Within PET-MAD-S 1.6+D3(BJ) (machine-learned potential), rhombohedral Al1 As1 In4 Sb4 (#160) (remark: without LO-TO splitting) is found to have a highest-frequency Γ mode without LO–TO splitting of 315 cm^-1.
orthorhombic Ag1 Cu4 Pt4 Ti1 (#47) was studied in r²SCAN (remark: without LO-TO splitting), where its highest-frequency Γ mode without LO–TO splitting equals 264 cm^-1.
Within PET-OMAD-S (machine-learned potential), rhombohedral Ba2 Br1 Sb1 (#166) (remark: without LO-TO splitting) is found to have a highest-frequency Γ mode without LO–TO splitting of 113 cm^-1.
Li2TiI6 (R-3) (on the lattice of Li2HfI6) was studied in rVV10 (remark: without LO-TO splitting), where its highest-frequency Γ mode without LO–TO splitting equals 248 cm^-1.